Simulation summary

Zn6GaAl3O12 (space group Cm), -1% uniaxial strain along [001] / PBE0 / calculated Eg^dir: 3.909 eV